{"compound": "SrMgO₂", "space_group": "P4/mmm", "method": "PBE0@PBE", "computed band-gap energy [eV]": 4.14}
{"compound": "InAl₂AsP₂", "space_group": "Cm", "method": "PET-OMAD-S (machine-learned potential)", "remark": "without LO-TO splitting", "highest optical phonon frequency at Γ [cm-1]": 431}
{"compound": "Bi₅SbS₉", "system": "freestanding sheet, +3% in-plane biaxial strain", "method": "PBE", "average distance from each atom to its closest neighbor [Å]": 2.758, "vertical height h between the lowest and highest atoms [Å]": 6.397, "shortest Sb–neighbor distance in the first coordination shell [Å]": 2.578, "distance from antimony to the furthest atom in its first coordination sphere [Å]": 2.578}
{"compound": "AlB₅N₆", "space_group": "R32", "system": "-0.8% [112̄0] uniaxial strain", "method": "MACE-MPA-0+D3(BJ) (machine-learned potential)", "energy difference ΔE with respect to the unstrained lattice [meV per atom]": 1.006, "uniaxial stress σ (positive in tension) [GPa]": -4.307}